tetragonal CoGe₂MnSc (I-4m2, #119); r²SCAN; mean Bader basin volume (Sc): 11.7 Å³; mean Bader basin volume (Mn): 12.3 Å³; mean Bader basin volume (Co): 14.0 Å³; mean Bader basin volume (Ge): 19.6 Å³
monoclinic BeH₅LiMg (C2/c, #15); r²SCAN; quadrupole coupling size (Mg): 10.0 MHz; highest NQR line (Mg): 2.97 MHz; field gradient Vzz (Be): 0.074 ×10²¹ V/m²; field gradient's asymmetry (Be): 0.74; quadrupole coupling size (Be): 0.094 MHz; highest NQR line (Be): 0.051 MHz